Simulation summary

- monoclinic HfO2 (space group #14), Pb dopant on a Hf site (Pb_Hf), M_tot = 0 μ_B at q = 0, M_tot = 1 μ_B at q = -1: HSE06 (remark: one charge is never the lowest (negative U)) mass-weighted displacement ΔQ between the charge states (0/-1) 1.76 amu^½ Å, largest displacement of an atom between the charge states (0/-1) 0.15 Å